## non-polar orthorhombic (Pbcn) HfO2 with Sn on 25% of the cation sites, stress-free, one quasi-random Hf24Sn8O64 cell
DFT-PBEsol results
remark: not checked against measurements
energy relative to the polar orthorhombic Pca2_1 phase: -20.3 meV per formula unit

## amorphous HfO₂ with 6.7×10¹⁴ OH/cm², ethanol adsorbed, 1.19 nm² cell
transition-state theory on rev-vdW-DF2//r2SCAN+rVV10 results
remark: not checked against measurements; one patch of a glass that a learned potential made
Arrhenius E_des for intact molecular desorption at 250 °C: 0.93 eV
log10 of the first-order rate constant for molecular desorption in s⁻¹ at 150 °C: 6.4
log10 of the first-order rate constant for molecular desorption in s⁻¹ at 250 °C: 8.5
log10 of the first-order rate constant for molecular desorption in s⁻¹ at 350 °C: 10.0
log10 of the first-order rate constant for molecular desorption in s⁻¹ at 450 °C: 11.0